rev-vdW-DF2 gives Co(CH2CHCH2)(CO)3 adsorbed on Si-terminated CoSi2(111) precovered with 8.1 H per nm² (1.49 nm² cell) (remark: the layer has a lower arrangement that the search missed) a closest Co(ads)–Si(surf) contact of 2.46 angstrom, a closest C(ads)–Si(surf) contact of 1.94 angstrom, a longest intra-adsorbate Co-C bond length of 2.20 angstrom, a longest intra-adsorbate C-C bond length of 1.50 angstrom and a longest intra-adsorbate C-O bond length of 1.19 angstrom.
r²SCAN+rVV10 predicts that a surface N atom (bonded to 2 H and Al, and to Al of the adsorbate; donating 2 H bonds to N; level with the adsorbate-free surface's top heavy atom; one of 2 alike) beside the adsorbed product of the step N-AlMe(OiPr)* + N2H4 → N-Al(OiPr)(NHNH2)* + CH4 (earlier: AlMe2(OiPr) monomer binds at N-H and loses Me as CH4) on (10-10) surface of AlN with one NH2 group bound to each outermost aluminum atom and one hydrogen atom to each outermost nitrogen atom (coverage = 1.08/nm2) (remark: the product may have lower forms) has a N-H bond distance of 1.02 angstrom, a N-Al bond distance of 1.88 angstrom, a r(N_surf–Al_ads) of 2.07 angstrom and a shortest H···N distance as hydrogen-bond donor of 2.11 angstrom.
DD-r²SCAN predicts that the H interstitial adjacent to interstitial O in m-HfO2 (total magnetic moment 1 μB for q = +2 and 0 μB for q = +1, metastable configuration at q = +1) (remark: the pair isn't bound at some charges; one charge is only metastable; such values missed their lab check) has a vertical emission energy for radiative capture of an electron by the defect in charge state +2 of 3.59 eV.
rev-vdW-DF2 predicts that CH3CH(CH3)OH on the methylcyclopentadienyl-modified Ir(111) slab (initial MeCp surface density 1.9 per nm²) (surface cell area 1.61 nm²) has a d_C–C of the adsorbed species of 1.52 angstrom and an intra-adsorbate C–O bond length of 1.44 angstrom.
r²SCAN+rVV10 predicts that a short-circuited Ni(001)/PbZr0.5Ti0.5O3(001)/Ni(001) capacitor with a tetragonal P4mm film (17 cation planes thick, ending in PbO, ordered alloy, fcc Ni strained to fit the film, single domain, planes counted from the interface that the polarization points away from) (remark: not checked against measurements; an interface reacted) has an out-of-plane polar cation–anion displacement in cation layer 13 of 0.48 angstrom, an out-of-plane polar cation–anion displacement in cation layer 14 of 0.36 angstrom, an out-of-plane polar cation–anion displacement in cation layer 15 of 0.46 angstrom, an out-of-plane polar cation–anion displacement in cation layer 16 of 0.37 angstrom and an out-of-plane polar cation–anion displacement in cation layer 17 of 0.39 angstrom.
r²SCAN+rVV10 predicts that Ba-doped polar orthorhombic Hf0.5Zr0.5O2 (Pca2₁) with Ba on 6.25% of cation sites and charge-compensating vacancies on 3.12% of O sites (Hf15Zr15Ba2O62 SQS supercell, one configuration, matched to the polar phase's (001) plane at -2% biaxial strain, own lowest-energy orientation) has an O effective coordination number of 3.2 and a mean bond length of oxygen atoms of 2.131 angstrom.
G0W0@ωB97X-D3(BJ)//ωB97X-D3(BJ) gives gaseous CoH(chd) (name: (1,3-cyclohexadiene)hydridocobalt) (remark: not checked against measurements) an electron binding energy of occupied level 25, numbered downward from the highest with degenerate levels taken together of 16.7 eV, an electron binding energy of occupied level 26, numbered downward from the highest with degenerate levels taken together of 17.5 eV, an electron binding energy of occupied level 27, numbered downward from the highest with degenerate levels taken together of 19.9 eV, an electron binding energy of occupied level 28, numbered downward from the highest with degenerate levels taken together of 20.6 eV, an electron binding energy of occupied level 29, numbered downward from the highest with degenerate levels taken together of 24.0 eV and an electron binding energy of occupied level 30, numbered downward from the highest with degenerate levels taken together of 26.7 eV.
RPBE//rev-vdW-DF2 gives the reaction Ti(N(CH3)2)2Cl2* → Ti(N(CH3)2)2Cl* + Cl* on Si-terminated C54-TiSi2(111) precovered with 8.8 Si per nm² (surface cell area 1.36 nm²) (remark: DFT didn't follow the whole path; the reactant is unbound in this method, so this means little) an activation energy (E_a) relative to the adsorbed reactant state of 0.27 eV.
rev-vdW-DF2//r²SCAN+rVV10 predicts that the removal of one surface atom as CH2(g) on diamond(111), with one H on each top C atom, after adsorbing 2.3 H per nm² (0.88 nm² surface cell) (remark: not checked against measurements; a rebuilt layer, which a real surface needn't reach; an upper bound) has a ΔE_removal at the most favorable site found, with any ligands drawn from the surface of 5.89 eV.
DFT-LDA gives wurtzite AlN with Fe on 8.33% of the cation sites (stress-free, one quasi-random Al44Fe4N48 cell, single domain) (remark: not checked against measurements; the gap is narrow, which makes responses unsure) an elastic constant C11 of 380 GPa, an elastic constant C12 of 145 GPa, an elastic constant C13 of 119 GPa, an elastic constant C33 of 358 GPa and an elastic constant C44 of 108 GPa.
RPBE//r²SCAN+rVV10 gives the reaction O-H* + (O)2Zr(NEtMe)2* → (O)3Zr(NEtMe)* + HNEtMe (later ligand exchange; following O-H* + Zr(NEtMe)4 → O-Zr(NEtMe)3* + HNEtMe and then O-H* + O-Zr(NEtMe)3* → (O)2Zr(NEtMe)2* + HNEtMe; the grafted Zr is bonded to two O of the surface) on OH-functionalized amorphous SiO2 (4.1 groups/nm²) (1.45 nm² supercell) (remark: not checked against measurements; may be largely strain; one patch of a glass that a learned potential made) a reaction energy to the separated products of -0.29 eV, a reaction energy to the bound products, pre-desorption of -0.34 eV and a desorption energy of the gas-phase product of 0.05 eV.
ωB97M-V/SMD//B3LYP-D4 with 12 explicit outer waters gives the reaction of [MoO2(C2HO4)2(H2O)] with C2H2O4 in water to give [MoO2(C2HO4)2(C2H2O4)] and H2O (ligand, in any protonation state: oxalate) (remark: not checked against measurements, and ωB97M-V/SMD's mean absolute error on binding constants is 2.5 log units) a log K at 25 °C of -6.5 and a standard reaction Gibbs energy at 25 °C of 37.3 kJ mol⁻¹.
r²SCAN+rVV10 predicts that Pb adatom on freestanding h-BN monolayer with one missing hexagonal ring (six atoms) (transition-state structure for through-plane migration across the sheet) has an out-of-plane distance from the center plane of the sheet of 0.00 angstrom, a net Bader charge of Pb of 0.85 e, a m_Hirshfeld(Pb) of 0.00 μB, a net spin moment of 0.0 μB, a r_min(Pb–N) of 2.18 angstrom and a deformation energy of the sheet of 1.10 eV.
rev-vdW-DF2 predicts that an ordered monolayer of the thiol C4H10S (R-SH → RS* + ½ H2, R = butyl) on pristine Ta-terminated θ-TaN (0001) surface (4.48 molecules/nm², 1 per cell) (remark: this kind of calculation missed its lab check; such changes were mostly too negative) has an overlayer-induced change in work function ΔW of -1.97 eV.
LC-ωPBE-D3(BJ)/SMD//B3LYP-D4 with no outer waters gives the aqueous conversion of [Mn(C10H12N2O8)(H2O)]²⁻ (pentagonal bipyramidal, sextet, ligand bound by 2 amine N and 4 carboxyl O) to [Mn(C10H12N2O8)]²⁻ (octahedral, sextet, ligand bound by 2 amine N and 4 carboxyl O) (balanced by liquid water; ligand, in any protonation state: ethylenediaminetetraacetate) (remark: not checked against measurements) a standard Gibbs energy difference (products − reactants) at 25 °C of -8.1 kJ mol⁻¹.
r²SCAN+rVV10 gives initially clean Ag(100) after adsorption of 12.0 F atoms per nm² (1.33 nm² surface cell) (remark: a rebuilt layer, which a real surface needn't reach) a N_broken (back bonds, per cell) of 16.
r²SCAN on HSE06 geometries gives Zr-site Ca adjacent to a vacant O site in monoclinic ZrO2 (charge -1, spin 1/2, on the O site with 3 Zr at a mean 2.09 Å, about C1 symmetry, nucleus: O with 4 Zr at 2.16 to 2.27 Å, 2.21 Å from the atom with the most spin) a nuclear quadrupole coupling constant of ¹⁷O of -0.56 MHz and an atomic spin population (Voronoi partitioning) of 0.010 electrons.
r²SCAN on r²SCAN+rVV10 geometries predicts that intact adsorbed EtOH on amorphous Si3N4 (F: 4.3 nm⁻², NH: 4.3 nm⁻²) (coverage = 0.86/nm2) (remark: one small patch, and a learned potential made the glass; the surface is metastable, as it has a lower form) has a change in the vacuum energy level from the adsorbate-free to the adsorbate-covered surface of -0.58 eV.
LAK on r²SCAN geometries gives crystalline silicon (Fd-3m) with 7.7×10²⁰ cm⁻³ of beryllium impurities occupying 1.56% of the lattice sites (neutral dopants on a regular lattice, r2SCAN cell of the dopant-free crystal, SOC off) (remark: not checked against measurements) an energy shift of the top of the valence band on doping, with the cores of the host atoms lined up of 0.227 eV, a Bloch spectral weight of the VB edge of 89 %, a projection of the VBM state onto Be of 5.8 %, a host-core-aligned shift of the conduction band minimum (CBM) with doping of 0.103 eV, a CBM spectral weight of 99 % and a fraction of the conduction band edge state on beryllium of 0.5 %.
HSE06 on r²SCAN+rVV10 geometries gives 2D SnSiTe2 (SnS prototype), top Si+Te, bottom Sn+Te (paraelectric reference structure, lattice constants of the ferroelectric phase) (remark: not checked against measurements) a ΔE vs. the polar structure of 269.83 meV per 4-atom cell.
DFT-LDA gives a 6-layer WS2 film with layer sequence AbA BcB AbA BcB CaC AbA (anion sites in capitals, lettered from the bottom) (atomic planes listed from the bottom, A/B/C for anions and a/b/c for cations) (remark: not checked against measurements; the LDA lacks long-range dispersion) a binding energy per pair of adjacent layers of 12.09 meV/Å^2.
r²SCAN gives Pd on N's site in Nb4N3 [I4/mmm] (the lowest of the inequivalent sites) a Pd Bader charge of -1.31 e, a μ(Pd) of 0 μB, a relaxation volume of 14.9 Å³, a shortest palladium-niobium distance of 2.43 angstrom and a shortest palladium-nitrogen distance of 3.09 angstrom.
r²SCAN+rVV10 gives the Ir monomer at an A step (square microfacet) on Hf(0001) (remark: this method missed its lab check on barriers; the slab's magnetism may be an artefact) a terrace hopping barrier, upper terrace of 0.394 eV, a ledge diffusion barrier, hopping at the foot of the step of 0.942 eV, a ΔE_ES for the hopping mechanism, E_TS(descent) − E_TS(terrace) of 0.292 eV and an E_ES (exchange), descent saddle relative to terrace saddle of 0.138 eV.
rev-vdW-DF2 predicts that Ti(CH3)Cl3(ads) → TiCl3(ads) + CH3(ads) on the Al-terminated (110) surface of Al3Ti at a CH3CH(CH2)CH3 precoverage of 3.6 nm⁻² (surface cell area 1.4 nm²) (remark: this method missed its lab check on clean surfaces' barriers; the barrier may be too high, as the path starts above the reactants' lowest state; the layer rearranges into a higher form than its reference, and a lower one may exist; a lower path may have been missed; DFT didn't follow the whole path) has an activation energy (E_a) relative to the adsorbed reactant state of 1.13 eV and an energy of the activated complex relative to the reactant in the gas phase of 0.58 eV.
GGA-PBEsol predicts that Ru [Fm-3m] (stretched along [111] with all other stress components relaxed to a constant 4 GPa hydrostatic pressure, stress and strain in excess of their hydrostatic values) (remark: past the first instability in r2SCAN) has a true stress σ at a tensile strain of 20% of 57.9 GPa, a true stress σ at a tensile strain of 22.5% of 57.3 GPa and a true stress σ at a tensile strain of 25% of 55.8 GPa.
GGA-PBEsol gives a single Pb adatom on Ti(0001) (remark: the same calculation in r2SCAN+rVV10 missed its lab check on metal adatoms; the program warned about an electronic state) an adatom adsorption energy, E_ads = E(slab+atom) − E(slab) − E(atom) of -4.296 eV.
B3LYP-D4/C-PCM predicts that the third transition state in the aqueous oxidation of the Si-As bond of SiH2(OH)-AsH2 (a cluster model of arsenic-doped silicon) by H2O2 with F⁻ (3 further explicit waters, etchant at 1 mol/L, its parts already together, multistep oxidation; at this point: As-O forms, O-O breaks and 2 H transfers) has a Si–As(leaving group) distance of 4.843 angstrom and an imaginary frequency magnitude of 529 1/cm.
RPBE predicts that As in place of Si at the coincident-lattice interface between the Si-terminated (111) face of CoSi2 and the N-terminated (000-1) face of wurtzite AlN (areal solute density 1/1.10 nm⁻², commensurate 9:13 surface cells, θ = 13.9°, ε(AlN) = 0.7%, 0.7%) (remark: the same calculation in r2SCAN missed its lab check; an idealized interface, with no sites tried inside the AlN; the conductor would break within itself first) has a Rice-Wang change in work of separation per solute atom, solute on the CoSi2 fracture surface (negative if embrittling) of -0.96 eV.
HSE06 on r²SCAN+rVV10 geometries predicts that Sc-doped polar orthorhombic HfO2 (Pca2₁) with Sc on 12.5% of cation sites and charge-compensating vacancies on 3.12% of O sites ((001) epitaxial film, biaxial strain of -2%, alloy modelled by one Hf28Sc4O62 SQS, spatially uniform switching by oxygen transit through the metal planes, via Pbcm) (remark: includes an atom's hop to another site) has a calculated E_g (at the transition state) of 5.09 eV.
ωB97X-D3(BJ) predicts that the gas-phase ligand exchange Ru(acac)2(CO)2 + SiH2I2 → Ru(acac)I(CO)2 + SiH2IOC(CH3)(CHC(CH3)(O)) (acac: acetylacetonate) has a Ru–O bond distance (reacting bond, first reactant) of 2.05 angstrom, a MBO of the reacting Ru–O bond in reactant 1 of 0.96, a Hirshfeld stockholder charge of the first reactant's ruthenium atom of 0.45 e, an internuclear distance of the reacting Si–I bond in the second reactant of 2.41 angstrom, a Mayer's bond order for the reacting silicon-iodine bond in the second-listed reactant of 1.18 and a charge on the silicon centre in the second reactant by Hirshfeld partitioning of 0.24 e.
RPBE//rev-vdW-DF2 predicts that Si3H8(ads) → SiH3SiH2SiH2(ads) + H(ads) on iPr-amd-precovered (1.3 nm⁻²) Co/Si-terminated CoSi(100) (1.56 nm² cell, iPr-amd: N,N'-diisopropylacetamidinate) (remark: no saddle, as the path falls straight to the products) has an E_max(proposed path) − E(separately adsorbed products) of 0.18 eV and an E_max(proposed path) − E(gas-phase reactant) of -0.89 eV.
HSE06 on r²SCAN geometries gives an O atom (bonded to 1 In and 2 Zn at 1.95 to 2.12 Å) in amorphous In-Zn-O with In:Zn = 1:3 (pristine, quenched model 7) (remark: such values missed their lab check; a learned potential made the glass; the sign means little, as η is near 1) a ¹⁷O quadrupolar coupling constant C_Q of 2.31 MHz.